Simulation summary

At the PBEsol on HSE06 geometries level, F on O's site next to Sc on Zr's site in monoclinic ZrO2 (P21/c) (charge +1, spin 1/2, on the O site with 3 Zr at a mean 2.09 Å, about C1 symmetry, nucleus: Zr with 7 O at 2.04 to 2.26 Å, 2.26 Å from the atom with the most spin) shows a ⁹¹Zr nuclear quadrupole coupling constant (NQCC) of -35.5 MHz and an integrated spin magnetization in the atom's Voronoi volume of -0.011 electrons.
According to DD-PBE0 on HSE06 geometries, the complex formed by a La substitutional on Hf and a N substitutional on O (LaHf–NO) in ordered Hf$_{0.5}$Zr$_{0.5}$O$_2$ (Pc) (polar orthorhombic phase, Hf and Zr in alternate (001) planes, charge +1, spin 1/2, on the O site with 2 Hf and 2 Zr at a mean 2.19 Å, about C1 symmetry, nucleus: Zr with 7 O at 2.00 to 2.38 Å and 1 N at 2.15 Å, 2.15 Å from the atom with the most spin) (remark: this charge is never the stable one) has a ⁹¹Zr nuclear quadrupole coupling constant (NQCC) of 50.6 MHz and an integrated spin magnetization in the atom's Voronoi volume of -0.005 electrons.